Calculated properties

## ScMoF₆ (100) surface (Fm3̄m), top layer a half layer of F, then ScMoF₄ and 2 F
r2SCAN+U results
E_surf: 0.72 J/m2

## RbZn2(HPO4)(PO4) (P-1), (010) surface, ending in O over ZnO
r2SCAN meta-GGA results
E_surf: 0.50 J/m2

## SrTi(PO₄)₂ (100) surface (C2/m), top layer O, then O
r2SCAN meta-GGA results
E_surf: 0.99 J/m2

## Hf₃NiSb₇ (101) surface (Pnma), top layer Sb, then Sb and Sb
r2SCAN meta-GGA results
E_surf: 0.99 J/m2

## Na₃NiH₅ (111) surface (Cmcm), top layer Na, then Na
r2SCAN meta-GGA results
E_surf: 0.39 J/m2

## AgTaO₃ (100) surface (P4/mbm), top layer O, then AgTaO
r2SCAN meta-GGA results
E_surf: 1.08 J/m2

## KCr₅S₈ (010) surface (C2/m), top layer KCr₅S₈, then KCr₅S₈
r2SCAN meta-GGA results
E_surf: 1.03 J/m2

## AgAlTeSe (010) surface (Cc), top layer AlSe, then AgTe
r2SCAN+rVV10 results
E_surf: 0.49 J/m2

## BiSeBr (001) surface (Pnma), top layer Br, then Bi
r2SCAN+rVV10 results
E_surf: 0.31 J/m2

## Ca2CoIrO6 (P21/c), (010) surface, ending in O over O, pattern: 1 of 2 that end so
r2SCAN+U results
E_surf: 1.20 J/m2

## Sr₂La₂MgRuO₈ (010) surface (P1̄), top layer a half layer of O, then SrLa, O, O, MgRuO₂, O, O, SrLa, 2 O, SrLa, O, O, MgRuO₂, O, O, SrLa, 2 O and SrLa
r2SCAN meta-GGA results
E_surf: 1.21 J/m2

## Ba₃PtS₂ (010) surface (Immm), top layer Ba₃PtS₂, then Ba₃PtS₂
r2SCAN+rVV10 results
E_surf: 0.48 J/m2

## Bi₃PS₃ (101̄) surface (P2₁/m), top layer S, then S and Bi
r2SCAN+rVV10 results
E_surf: 0.34 J/m2

## Li5TaO5 (C2/m), (001) surface, ending in half a plane of Li over Li and O
r2SCAN meta-GGA results
E_surf: 0.79 J/m2

## Mg₅Ga₂ (110) surface (Ibam), top layer Mg, then Ga
r2SCAN meta-GGA results
E_surf: 0.77 J/m2

## PrRe₄Si₂ (110) surface (Cmmm), top layer Si, then Re
r2SCAN meta-GGA results
E_surf: 2.65 J/m2